First-principles data

amorphous InGaZnO4 (cooled at 3 K/ps), In atom (with a share of the trapped electrons; neighbours O at 2.10, 2.25, 2.42 and 2.45 Å; nearest metal Ga at 2.66 Å; 3.48 Å from the defect) at interstitial H (charge -1; as a hydroxyl; nearest metals Ga at 2.4 Å, Zn at 2.5 Å, Zn at 2.9 Å, Zn at 2.9 Å and Ga at 3.1 Å)
functional: HSE06 on r2SCAN geometries
remark: such values missed their lab check, which had only other elements; a learned potential made the glass; metals trap two of the electrons, and in HSE06 such forms are almost never as stable as charge +1
quadrupole coupling constant C_Q of ¹¹⁵In: -373 MHz
asymmetry parameter η of the electric field gradient tensor: 0.72